crystal, symmetry, case, method, result
Ca2H3Br, "P-3m1, trigonal", "neutral Br vacancy (V_Br), 54-site supercell, all Δμ = 0 relative to the elemental phases", HSE06, formation enthalpy 4.18 eV
AgSrBa2, "Pnma, orthorhombic", -, PBEsol, incompressibility 14 GPa